Calculated properties

We ran DFT-HSE06 on Ca2Pd6Sn(0001) [P-3m1, #164] (11.9 Å thick film) and found that its vacuum work function is 4.4 eV.
We ran optPBE-vdW on a (110)-oriented slab of Y3Au2Zn (thickness ≈ 13 Å) and found that its vacuum work function is 3.6 eV.
When the (110) surface of IrRh2Pt [P4/mmm] (7.6 Å film) is calculated with r2SCAN+SOC, the vacuum work function is 5.4 eV.
When VMo2CrN4(11-20) [P-6m2, #187] (4.1 Å thick film) is calculated with DFT (LDA), the vacuum work function is 4.6 eV.
We ran r2SCAN+D3(BJ)-ATM on the (101) surface of MgSc5Zn4 [P4/mmm] (9.7 Å film) and found that its vacuum work function is 3.7 eV.
We ran DFT-PBEsol on Ca2PtAu(010) [Amm2, #38] (3.9 Å thick film) and found that its vacuum work function is 2.6 eV.
We ran DFT-PBEsol on the (001) surface of Sr3ZnIn [Cmcm] (11.3 Å film) and found that its vacuum work function is 2.9 eV.
When Rh2Co3Ni(11-20) [P3m1, #156] (7.7 Å thick film) is calculated with rev-vdW-DF2, the vacuum work function is 4.8 eV.
When a (100)-oriented slab of BaTiNiAs2 (thickness ≈ 12 Å, Ta substituted for the outermost Ti) is calculated with DFT-HSE06 (remark: doubtful), the vacuum work function is 3.3 eV.
We ran DFT-r2SCAN on Ni3Sn2Sb(110) [Cmcm, #63] (17.7 Å thick film) and found that its vacuum work function is 4.6 eV.
When LaIrSb(10-10) [P-62m, #189] (12.9 Å thick film) is calculated with DFT-HSE06, the vacuum work function is 2.7 eV.
We ran DFT-PBEsol on the (110) surface of AgSn4Se5 [I4/m] (13.0 Å film) and found that its vacuum work function is 4.5 eV.
When TaNbNi(110) [Fmmm, #69] (6.3 Å thick film) is calculated with HSE12s, the vacuum work function is 4.1 eV.
We ran SOGGA on a (101)-oriented slab of Sr2Ag (thickness ≈ 10 Å, La substituted for the outermost Sr) and found that its vacuum work function is 2.8 eV.
We ran r2SCAN+rVV10 on AgIn8(100) [I4/mmm, #139] (14.7 Å thick film) and found that its vacuum work function is 4.1 eV.
We ran DFT (LDA) on MnFe4Ni(010) [Amm2, #38] (7.1 Å thick film) and found that its vacuum work function is 4.0 eV.
We ran r2SCAN+SOC on ScPt2Zn(11-20) [P6_3/mmc, #194] (10.6 Å thick film) and found that its vacuum work function is 4.4 eV.
We ran TASK on La2PdGa(110) [P4/mmm, #123] (10.3 Å thick film) and found that its vacuum work function is 2.0 eV.
We ran r2SCAN+SOC on the (110) surface of Sc3Zr [P4/mmm] (11.3 Å film) and found that its vacuum work function is 3.0 eV.
We ran DFT-HSE06 on HfTaAg(001) [P4/nmm, #129] (9.6 Å thick film) and found that its vacuum work function is 4.3 eV.
We ran HSE03 on the (101) surface of Mn5ZnGa4 [P4/mmm] (7.9 Å film) and found that its vacuum work function is 4.0 eV.
We ran DFT-r2SCAN on a (10-10)-oriented slab of Zr2CoGa3 (thickness: approx. 9 Å, indexing: ordered cell) and found that its vacuum work function is 3.7 eV.
When V7Si(100) [I4/mmm, #139] (4.2 Å thick film) is calculated with DFT (LDA), the vacuum work function is 4.8 eV.
We ran vdW-DF3-opt1 on LaNiCu2(11-20) [R3m, #160] (8.2 Å thick film) and found that its vacuum work function is 3.6 eV.
We ran DFT-r2SCAN on Fe2CoNi3(10-10) [P-3m1, #164] (4.3 Å thick film) and found that its vacuum work function is 4.6 eV.
We ran DFT-HSE06 on a sheet of GeBiTe3 [P21/m] (1 layer) and found that its vacuum work function is 5.1 eV.
When Sc2Pt4AlGe(010) [Amm2, #38] (7.0 Å thick film) is calculated with DFT-PBEsol, the vacuum work function is 4.0 eV.
When the (110) surface of Pd4AgO8 [C2/m] (15.6 Å film) is calculated with AM05, the vacuum work function is 6.3 eV.
We ran r2SCAN+rVV10 on RhGaSb(110) [F-43m, #216] (10.8 Å thick film) and found that its vacuum work function is 4.7 eV.
We ran DFT-r2SCAN on a (101)-oriented slab of FePt4Pd (thickness ≈ 11 Å, Au substituted for the outermost Pt) and found that its vacuum work function is 5.1 eV.
When Nb2W(001) [I4/mmm, #139] (14.6 Å thick film) is calculated with DFT-HSE06, the vacuum work function is 3.9 eV.
We ran DFT-PBEsol on a (101) film of FeAu4 (about 8 Å thick ({551} on the underlying cubic axes)) and found that its vacuum work function is 5.1 eV.